Co3Ni3Ru2 (space group Pmmm)
functional: PBEsol
magnetic moment per atom: 0.31 μB per atom

TbPtC2 (space group Amm2), -2% uniaxial strain along [100]
functional: mBEEF
magnetic moment per atom: 1.44 μB per atom

Fe4MnTi (space group F-43m, no. 216)
functional: MS0
remark: doubtful
magnetic moment per atom: 1.70 μB per atom

MnAu2In (space group Pmmm)
functional: WC
magnetic moment per atom: 0.00 μB per atom

AgCo (space group P4/mmm, no. 123)
functional: PBEsol
magnetic moment per atom: 0.86 μB per atom

CrN4TiW2 (space group P-6m2, no. 187)
functional: v2-sregTM
remark: doubtful
magnetic moment per atom: 0.23 μB per atom

CoFe3Pd2 (space group C2/m, no. 12)
functional: r²SCAN
magnetic moment per atom: 1.95 μB per atom

CoMg2N4P (space group I-42m, no. 121)
functional: r²SCAN
magnetic moment per atom: 0.00 μB per atom

Fe2N (space group P-3m1)
functional: SCAN
magnetic moment per atom: 1.57 μB per atom
experiment: Fe2N (ζ, Pbcn): saturation moment per atom = 0.033 μB (0 K)

Ni3In (space group P63/mmc), at 8 GPa
functional: PBEsol
magnetic moment per atom: 0.11 μB per atom

Mn2AlZn (space group P4/mmm)
functional: r²SCAN
magnetic moment per atom: 1.48 μB per atom

Al2Co3Fe (space group P4/mmm, no. 123)
functional: r²SCAN
magnetic moment per atom: 0.86 μB per atom